ordered Zn3Al1.5Ga0.5O6 [Pm, No. 6]; DFT-LDA; conduction-band effective mass: 0.27 m₀
ordered Cs0.25K0.75NaSe [P-43m, No. 215]; r²SCAN; conduction-band effective mass: 0.31 m₀